r2SCAN+rVV10 predicts that the (100) surface of Mn3FeGe2 (space group Amm2) has a surface energy σ of 1.42 J m⁻².
r2SCAN predicts that the (111) surface of TiIrBe2 (space group Fm-3m) has a surface energy σ of 2.29 J m⁻².
r2SCAN gives a (001) slab of Nb3B4 (space group Immm) a surface energy σ of 3.22 J m⁻².
r2SCAN+rVV10 gives a (131) slab of Pb6Se5 (space group C2/m) a surface energy σ of 0.29 J m⁻².
r2SCAN predicts that the (10-1) surface of Y6RuSe5 (space group C2/m) has a surface energy σ of 0.71 J m⁻².
r2SCAN+U gives the (111) surface of NiIn2GeO6 (space group P21/c) a surface energy σ of 1.21 J m⁻².
r2SCAN gives a (021) slab of Ba4GaO (space group Cmcm) a surface energy σ of 0.20 J m⁻².
r2SCAN+rVV10 predicts that a (11-20) slab of TiW7 (space group R-3m) has a surface energy σ of 3.74 J m⁻².